{"formula": "amorphous InGaZnO4 of low density (5.24 g/cm³)", "case": "Ga atom (bonded to 5 O at 1.84 to 2.13 Å), defect-free, quenched sample 2", "xc": "r²SCAN", "remark": "such values missed their lab check; a learned potential made the glass", "NQCC C_Q for Ga-71 [MHz]": -19.5, "electric field gradient asymmetry parameter": 0.33}
{"formula": "densified amorphous SiO2", "case": "one Xe atom, at one cell's lowest site, centred 2.41 Å from the nearest atom of the undisturbed glass, closest contact Xe to O 2.92 Å", "xc": "rev-vdW-DF2 on r2SCAN+rVV10 geometries", "remark": "not checked against measurements; the glass is a bond-switching model", "E_sol (vs. free gas, < 0 if bound) [eV]": 1.26}